First-principles data

formula & space group & system & functional & lowest zone-centre optic mode frequency (negative when imaginary) [cm⁻¹] \\
\hline
Tl4C3 & R-3m & - & PET-OMat-S (machine-learned potential) & -50.02 \\
WTeO$_{6}$ & No. 25 & - & PET-MAD-S 1.6 (machine-learned potential) & -182.5 \\
V$_{3}$As$_{2}$Se$_{3}$ & No. 189 & - & SevenNet-0 (machine-learned potential) & -109.2 \\
CoSe (cobalt(II) selenide) & No. 194 & - & DFT (PBEsol) & 95.83 \\
LiZnC12 & P6/mmm & - & GFN1-xTB (tight binding) & 25.50 \\
B$_{2}$NP & No. 35 & under 1.5 GPa & PBE+D3(BJ) & 47.40 \\
CoPtPd$_{2}$Si$_{4}$ & No. 6 & - & PET-OMat-S (machine-learned potential) & 78.60 \\
Ga$_{2}$TeSe & - & 2D slab, isotropic in-plane strain of -0.5% & DFT (PBE) & 48.22 \\
TaLuS$_{2}$ & No. 187 & - & PET-OMAD-S (machine-learned potential) & -49.62 \\
Sc$_{4}$InN$_{5}$ & No. 139 & - & DFT (PBE) & 110.3 \\
Zr$_{3}$Au & No. 223 & in the unit cell of Ta$_{3}$Au & PET-OMat-S (machine-learned potential) & 102.5 \\
SiC7 & P-43m & +2.4% biaxial strain in the (001) plane, other dimensions held & MEAM (force field) & 487.9 \\